Simulation summary

DD-PBE0 on HSE06 geometries gives a pair made of a Mg atom occupying an Al lattice site and a N atom occupying an O lattice site in alpha-Al₂O₃ (defect charge +1, electron spin 1/2, point symmetry ~C1) an integrated spin density summed over all Al sites of 0.01 electrons, an integrated spin density summed over all Mg sites of 0.01 electrons, an integrated spin density summed over all N sites of 0.76 electrons and an integrated spin density summed over all O sites of 0.21 electrons.

HSE predicts that a pair made of a Li atom occupying an Al lattice site and a S atom occupying a N lattice site in 2H-AlN (charge state 0, total spin 1/2, point group approx. Cs) has an integrated spin density summed over all Al sites of 0.01 electrons, an integrated spin density summed over all Li sites of 0.03 electrons, an integrated spin density summed over all N sites of 0.93 electrons and an integrated spin density summed over all S sites of 0.04 electrons.

r2SCAN on HSE06 geometries gives a pair made of an Al atom occupying a Mg lattice site and a N atom occupying an O lattice site in rock-salt MgO (spin-1/2 center with charge +1 and roughly C_2v symmetry) an integrated spin density summed over all Al sites of -0.01 electrons, an integrated spin density summed over all Mg sites of 0.05 electrons, an integrated spin density summed over all N sites of 0.76 electrons and an integrated spin density summed over all O sites of 0.20 electrons.

DD-PBE0 on HSE06 geometries gives Al on C's site next to interstitial C in C [Fd-3m] (charge 0, spin 1/2, about C1 symmetry) an integrated spin density summed over all Al sites of 0.00 electrons and an integrated spin density summed over all C sites of 1.00 electrons.

HSE gives a pair made of an Al atom occupying a Zr lattice site and a Ga atom occupying a Hf lattice site in ordered Hf₀.₅Zr₀.₅O₂ [Pc, #7] (spin-1/2 center of approximate C1 symmetry in the -1 charge state, polar o-phase, Hf and Zr ordered on alternate (001) planes) (remark: this charge is never the stable one) an integrated spin density summed over all Al sites of -0.01 electrons, an integrated spin density summed over all Ga sites of 0.00 electrons, an integrated spin density summed over all Hf sites of 0.00 electrons, an integrated spin density summed over all O sites of 1.02 electrons and an integrated spin density summed over all Zr sites of -0.01 electrons.

PBEsol on HSE06 geometries predicts that a pair made of an Al atom occupying a Si lattice site and an Al atom occupying a Si lattice site in β-Si₃N₄ (charge state -1, total spin 1/2, point group approx. Cs) has an integrated spin density summed over all Al sites of 0.00 electrons, an integrated spin density summed over all N sites of 0.98 electrons and an integrated spin density summed over all Si sites of 0.01 electrons.

r2SCAN on HSE06 geometries gives a pair made of an Al atom occupying a Si lattice site and H at an interstitial site in zircon-type ZrSiO₄ (defect charge +1, electron spin 1/2, point symmetry ~C1) an integrated spin density summed over all Al sites of -0.01 electrons, an integrated spin density summed over all H sites of 0.00 electrons, an integrated spin density summed over all O sites of 1.04 electrons, an integrated spin density summed over all Si sites of -0.01 electrons and an integrated spin density summed over all Zr sites of -0.03 electrons.

DD-PBE0 on HSE06 geometries gives Al on Ge's site next to Si on Ge's site in alpha-quartz GeO2 [P3121] (charge 0, spin 1/2, about C1 symmetry) (remark: HSE06, which gave the structure, may spread the hole too far) an integrated spin density summed over all Al sites of -0.01 electrons, an integrated spin density summed over all Ge sites of -0.01 electrons, an integrated spin density summed over all O sites of 1.02 electrons and an integrated spin density summed over all Si sites of 0.00 electrons.

DD-PBE0 on HSE06 geometries predicts that a pair made of an Al atom occupying a Hf lattice site and H at an interstitial site in ferroelectric orthorhombic HfO₂ (defect charge -1, electron spin 1/2, point symmetry ~C1) (remark: this charge is never the stable one; the electron may be partly the host's own) has an integrated spin density summed over all Al sites of 0.00 electrons, an integrated spin density summed over all H sites of 0.01 electrons, an integrated spin density summed over all Hf sites of 0.63 electrons and an integrated spin density summed over all O sites of 0.36 electrons.

r2SCAN on HSE06 geometries predicts that a pair made of an Al atom occupying a Ti lattice site and a Mg atom occupying a Ti lattice site in rutile TiO₂ [P4₂/mnm, #136] (defect charge 0, electron spin 1/2, point symmetry ~C1) (remark: a lower, rearranged state exists) has an integrated spin density summed over all Al sites of -0.01 electrons, an integrated spin density summed over all Mg sites of 0.01 electrons, an integrated spin density summed over all O sites of 1.02 electrons and an integrated spin density summed over all Ti sites of -0.03 electrons.